Calculated properties

one copper atom on a free-standing, defect-free graphene sheet by HSE06+rVV10 on r2SCAN+rVV10 geometries (remark: not checked against measurements) -> penetration barrier through the sheet from the landing site 9.47 eV
one Al atom on free-standing monolayer 1H-NbS2 with one S vacancy in the upper face by RPBE on rev-vdW-DF2 geometries (remark: not checked against measurements) -> through-sheet diffusion barrier from above, starting at the landing site 2.05 eV, through-layer migration barrier for an atom landing on the lower face, relative to its landing site 1.88 eV